DFT results

r2SCAN+rVV10 gives trigonal scandium(III) sulfide (Sc2S3) [P-3m1] a conduction-band effective mass of 0.70 mₑ.